Simulation summary

Q: What does DD-PBE0 on HSE06 geometries give for an oxygen divacancy in θ-Al2O3 (space group C2/m, monoclinic) (charge +1, spin 1/2, on the O site with 3 Al at a mean 1.83 Å and the O site with 3 Al at a mean 1.79 Å, about C1 symmetry, nucleus: O with 3 Al at 1.76 to 1.84 Å, 3.47 Å from the atom with the most spin) (remark: this charge is never the stable one)?
A: The isotropic hyperfine parameter a for ¹⁷O is -16.0 MHz, the ¹⁷O anisotropic hfi parameter (A∥ − a)/2 is -2.57 MHz, the e²qQ/h for ¹⁷O is 4.26 MHz and the net spin within the atom's Voronoi cell is 0.024 electrons.

Q: What does PBEsol on HSE06 geometries give for La on Hf's site next to a vacancy of O in HfO2 (space group Pca21) (charge 0, spin 1/2, on the O site with 3 Hf at a mean 2.10 Å, about C1 symmetry, nucleus: O with 4 Hf at 2.09 to 2.32 Å, 2.2 Å from the atom with the most spin) (remark: the electron may be partly the host's own)?
A: The isotropic hyperfine parameter a for ¹⁷O is -15.4 MHz, the ¹⁷O anisotropic hfi parameter (A∥ − a)/2 is -5.05 MHz, the e²qQ/h for ¹⁷O is -0.89 MHz and the net spin within the atom's Voronoi cell is 0.081 electrons.

Q: What does r²SCAN on HSE06 geometries give for Ca on Ga's site next to Fe on Ga's site in beta-Ga2O3 (space group C2/m) (charge -1, spin 5/2, on the Ga site with 6 O at a mean 2.00 Å and the Ga site with 6 O at a mean 2.00 Å, about C1 symmetry, nucleus: O with 2 Ga at 1.82 to 1.92 Å and 1 Fe at 1.98 Å, 1.98 Å from the atom with the most spin) (remark: in a test radical the isotropic part was over 25% off the all-electron value)?
A: The isotropic hyperfine parameter a for ¹⁷O is -15.5 MHz and the ¹⁷O anisotropic hfi parameter (A∥ − a)/2 is -2.61 MHz.

Task: estimate the HSE06 hybrid DFT result for Pd at the Zr position in monoclinic ZrO2 (space group P21/c, monoclinic) (charge +1, spin 1/2, about C1 symmetry, nucleus: O with 3 Zr at 2.03 to 2.18 Å, 2.99 Å from the atom with the most spin) (remark: a lower, rearranged state exists).
Answer: isotropic hyperfine parameter a for ¹⁷O -3.45 MHz, ¹⁷O anisotropic hfi parameter (A∥ − a)/2 -3.96 MHz, e²qQ/h for ¹⁷O -1.04 MHz, quadrupolar asymmetry parameter η_Q 0.66, net spin within the atom's Voronoi cell 0.021 electrons and s-projected spin magnetization within the atom's PAW sphere 0.001 electrons